With DFT (r2SCAN), we obtain for Ti5N4 (space group R-3m) a formation energy of -1.75 eV/atom.

Calculations on Sc<sub>4</sub>AuGa<sub>3</sub> (space group #123) with r2SCAN+rVV10 yield a formation energy of -0.70 eV/atom.

With B3LYP, we obtain for Lu<sub>7</sub>Bi<sub>8</sub>MnO<sub>32</sub> (space group #5) a formation energy of -1.95 eV/atom.

Calculations on Ir (space group #221) (spin polarization neglected) with DFT (r2SCAN) yield a formation energy of 0.05 eV/atom.

Calculations on Ti<sub>5</sub>Si<sub>2</sub>Sb (space group #140) with DFT (r2SCAN) yield a formation energy of -0.74 eV/atom.

Calculations on LiSbF<sub>4</sub> (space group #19) (spin polarization neglected) with r2SCAN+rVV10 yield a formation energy of -2.76 eV/atom.

With DFT (r2SCAN), we obtain for anti-Ruddlesden-Popper Ca<sub>4</sub>Sb<sub>2</sub>O (space group #139) a formation energy of -1.86 eV/atom.

With DFT (r2SCAN), we obtain for Y7Rh3 (space group P63mc) a formation energy of -0.61 eV/atom.

Calculations on Bi<sub>24</sub>IrSb<sub>7</sub>Se<sub>48</sub> (space group #8) with r2SCAN+rVV10 yield a formation energy of -0.36 eV/atom.

With DFT (r2SCAN), we obtain for Fe<sub>5</sub>Ni<sub>3</sub> (space group #123) a formation energy of -0.03 eV/atom.

With revTPSS, we obtain for Ho<sub>3</sub>Co<sub>4</sub>Ga<sub>4</sub> (space group #71) a formation energy of -0.42 eV/atom.

Calculations on SrCa<sub>2</sub>P<sub>2</sub> (space group #164) with r2SCAN+rVV10 yield a formation energy of -1.35 eV/atom.

Calculations on SrMg<sub>2</sub>Cd<sub>9</sub> (space group #141) with DFT (r2SCAN) yield a formation energy of -0.18 eV/atom.

Calculations on K<sub>2</sub>Ag<sub>2</sub>GeS<sub>4</sub> (space group #70) with r2SCANh yield a formation energy of -0.83 eV/atom.

With DFT (r2SCAN), we obtain for PrHfSbO<sub>6</sub> (space group #149) a formation energy of -2.91 eV/atom.

With r2SCAN+U+rVV10, we obtain for CrTi<sub>2</sub>O<sub>6</sub> (space group #162) a formation energy of -2.76 eV/atom.

With DFT (r2SCAN), we obtain for LuWN2 (space group P63/mmc) a formation energy of -0.94 eV/atom.

Calculations on Tl<sub>7</sub>S<sub>5</sub> (space group #12) with DFT (r2SCAN) yield a formation energy of -0.33 eV/atom.

With DFT (r2SCAN), we obtain for Y<sub>2</sub>ZnSe<sub>4</sub> (space group #227) a formation energy of -1.76 eV/atom.

Calculations on ScBr (space group R-3m) with r2SCAN+rVV10 yield a formation energy of -1.33 eV/atom.

With hybrid DFT (HSE06), we obtain for K<sub>2</sub>TeO<sub>3</sub> (space group #147) a formation energy of -1.49 eV/atom.

With DFT (r2SCAN), we obtain for GaAlP<sub>2</sub> (space group #115) a formation energy of -0.63 eV/atom.

Calculations on ZnMnTeO<sub>6</sub> (space group #163) with DFT (r2SCAN) yield a formation energy of -1.52 eV/atom.

Calculations on PbCuAsO<sub>4</sub> (space group #2) with DFT (r2SCAN) yield a formation energy of -1.23 eV/atom.